α-Al2O3 (R-3c), Ga on Al's site next to La on Al's site, charge +1, spin 1/2, about C1 symmetry, nucleus: Al with 6 O at 1.85 to 1.98 Å, 1.87 Å from the atom with the most spin by HSE06 (remark: the isotropic part lacks core polarization) -> smallest-magnitude principal component of A(²⁷Al) -12.2 MHz, ²⁷Al principal hyperfine constant Aii (middle in magnitude) -14.3 MHz, ²⁷Al principal hyperfine constant Aii (largest in magnitude) -14.9 MHz